Simulation summary

Sr4RhAg2 (C2/m) was studied in r2SCAN+rVV10, where its density of states within about 0.2 eV of the Fermi level equals 0.570 states/eV per atom.